Computed values

Task: estimate the rev-vdW-DF2 result for rhenium cluster (n = 5) on a monolayer MoSe2 support (most favorable adsorption geometry found, cluster unreacted with the surface) (remark: the same calculation in r2SCAN+rVV10 missed its lab check).
Answer: E/atom above the bulk metal 3.48 eV and E_bind per atom, free-atom reference (positive = stable) 4.60 eV

Task: estimate the PBEsol result for a 2-atom Mg cluster on clean beta-phase Si3N4(0001) (most favorable adsorption geometry found, cluster unreacted with the surface) (remark: the same calculation in r2SCAN+rVV10 missed its lab check; the surface is metastable, as it has a lower form).
Answer: E/atom above the bulk metal -1.46 eV and E_bind per atom, free-atom reference (positive = stable) 3.18 eV

Q: What does r2SCAN+rVV10 give for the Al_3 cluster on α-cristobalite SiO2(101) (2.4 OSiMe3/nm², 2.4 OH/nm²) (most favorable adsorption geometry found, cluster unreacted with the surface) (remark: this method missed its lab check; may include a change of the surface itself; an atom lies within the surface; rests on an intact structure that is metastable against reacting with the surface)?
A: The E/atom above the bulk metal is 2.12 eV and the E_bind per atom, free-atom reference (positive = stable) is 1.62 eV.

Task: estimate the r2SCAN+rVV10 result for a 1T-SnS2-monolayer-supported Au6 cluster (most favorable adsorption geometry found, cluster unreacted with the surface) (remark: this method missed its lab check).
Answer: E/atom above the bulk metal 1.28 eV, E_bind per atom, free-atom reference (positive = stable) 2.54 eV, E_frag (4 + 2 atoms, fragments adsorbed) 1.77 eV and E_frag (3 + 3 atoms, fragments adsorbed) 1.06 eV

Task: estimate the rev-vdW-DF2 result for an adsorbed rhodium cluster of 6 atoms on clean monoclinic ZrO2(-111) (most favorable adsorption geometry found, cluster unreacted with the surface) (remark: the same calculation in r2SCAN+rVV10 missed its lab check).
Answer: E/atom above the bulk metal 1.86 eV, E_bind per atom, free-atom reference (positive = stable) 4.25 eV, E_frag (4 + 2 atoms, fragments adsorbed) 1.94 eV and E_frag (3 + 3 atoms, fragments adsorbed) 3.15 eV

Q: What does RPBE give for a cluster of 5 Co atoms on the bare IrO2(110) surface (most favorable adsorption geometry found, cluster unreacted with the surface) (remark: the same calculation in r2SCAN+rVV10 missed its lab check; the thin slab distorts)?
A: The E/atom above the bulk metal is 0.70 eV and the E_bind per atom, free-atom reference (positive = stable) is 3.65 eV.

Q: What does r2SCAN+rVV10 give for Ir_2 cluster on the bare TiSi2(001) surface of the C54 phase (energetically lowest form found, including reactive binding to the surface) (remark: this method missed its lab check; it reacts with the surface, and a lower structure may well be missing; the thin slab distorts; the surface is metastable, as it has a lower form)?
A: The E/atom above the bulk metal is -1.78 eV.

Task: estimate the r2SCAN+rVV10 result for a 2-atom Mg cluster on bare InP(110) (lowest form found, unreacted with the surface) (remark: this method missed its lab check; the flat form isn't level).
Answer: E/atom above the bulk metal 0.24 eV and E_bind per atom, free-atom reference (positive = stable) 1.57 eV